## Zn-decorated (10-11)[1-210] symmetric tilt grain boundary in hcp Ru, substituting for Ru, 2.53 solute atoms per nm²
DFT (r2SCAN) results
shortest Zn-Ru distance: 2.55 Å
Bader charge of the Zn solute: 0.27 e
expansion normal to the boundary, relative to the clean one: -0.02 Å